Cr3Rh4Ir (I4/mmm) | r2SCAN + SOC | MCA constant -4.19 MJ/m³ | anisotropy energy E_ani -0.95 meV per magnetic atom
EuBrCl2 (Pm) | r2SCAN+rVV10 | average partial charge on europium by Bader partitioning 1.93 e | average partial charge on bromine by Bader partitioning -0.56 e | average partial charge on chlorine by Bader partitioning -0.69 e
Pb2V2O5(SeO3)2 (P-1), structure from r2SCAN relaxation | G0W0 and the Bethe-Salpeter equation, for the lowest exciton, which may be dark or indirect | theoretical optical band gap 3.12 eV; vs measured: Pb2V2O5(SeO3)2 (triclinic): band gap = 2.39 eV
Ca3N2 (calcium nitride) (R-3c) | HSE06 + SOC | undoped electrical conductivity over relaxation time along the a axis at 900 K 0.00034 ×10¹⁸ per Ω m s | undoped electrical conductivity over relaxation time along the c axis at 900 K 0.00054 ×10¹⁸ per Ω m s
LaS(100) [Fm-3m] on top of Cu2O(110) [Pn-3m] | r2SCAN+rVV10 (remark: this method failed a lab check: work of separation) | work of separation per unit area 1.60 J m⁻²
Na2Ti3O7 (P21/m), on the r2SCAN structure | G0W0 from r2SCAN | theoretical VBM–CBM gap 5.09 eV; vs measured: optical gap = 3.7 eV (pristine, undoped, UV-vis diffuse reflectance)
Cu3Mo2O9 (P-1), T = 300 K | r²SCAN | median phonon lifetime (heat-carrying modes, κ_max direction) 1.7 ps
LiOH·H2O (C2/m), at 300 K | r2SCAN+rVV10 | median phonon lifetime (heat-carrying modes) 3.1 ps
FeNiGa2 (P4/mmm) | r2SCAN + SOC | MCA constant -0.59 MJ/m³ | anisotropy energy E_ani -0.18 meV per magnetic atom
K2IrAgH6 (P-3m1), Ir-193 Moessbauer spectrometry | r²SCAN | QS(Ir) 1.53 mm/s | V_zz at the Ir nucleus 9.91 ×10²¹ V/m² | EFG asymmetry parameter η at the Ir site 0.00
Co2Rh5Pt2 (C2/m) | r2SCAN + SOC | MCA constant 2.77 MJ/m³ | anisotropy energy E_ani 1.1 meV per magnetic atom | anisotropy field 9.5 T | magnetic hardness parameter 2.55 | theoretical maximum energy product 107 kJ/m³
Ba5Hf4S13 (I4/mmm), negative charge carriers (e⁻) | r2SCAN + SOC (remark: The undoped crystal's own electrons and holes change the coefficient by 10 μV/K or more up to 10¹⁸ per cm³ at 900 K, and the second set's often at heavier doping and lower temperature too. Those values hang on the gap, and on giving electrons and holes the same relaxation time. r2SCAN usually makes a gap too narrow. HSE06 gives these bands a gap of 1.37 eV) | maximum PF/τ at 900 K with a Seebeck coefficient of at least 100 μV/K in magnitude 19 ×10¹⁰ W/(m K² s)